Crystal & Symmetry & Theory & Remark & E$_{f}$ [eV per atom] \\
\hline
Cu3Au-type Cu$_{3}$Pd & - & SevenNet-l3i5 (machine-learned potential) & - & -0.11 \\
Nb1 O5 Sb1 & Cc & MACE-MPA-0 (machine-learned potential) & - & -2.08 \\
Li4 Na1 Rb3 S4 & P-43m & DFT (r2SCAN) & doubtful: it includes the strain energy of another functional's geometry & -1.06 \\
In1 Li2 Mg1 & Fm-3m & MS2 & - & -0.25 \\
Ti2MoRu3Si3 & Amm2 & PET-OMAD-S (machine-learned potential) & - & -0.72 \\
Cu4 Ge1 In1 & P-6m2 & DFT-PBE & - & 0.12 \\
P2 Pb1 Sn1 & R3m & PBE+D3(BJ) & - & 0.13 \\
ordered Hg$_{0.5}$Zn$_{0.5}$Se & P6$_{3}$mc & DFT-PBE & - & -0.42 \\
Li2 Nd1 Sm1 & Fm-3m & PET-OMat-S (machine-learned potential) & - & 0.14 \\
C1 N1 Sc1 Ti1 & R3m & PET-MAD-S 1.6 (machine-learned potential) & - & -1.50 \\
Hf2 Nb1 Y1 & Pmm2 & PET-OMAD-S (machine-learned potential) & - & 0.21 \\
Ag3 Al5 Cu4 & Cmm2 & SevenNet-0 (machine-learned potential) & - & -0.11 \\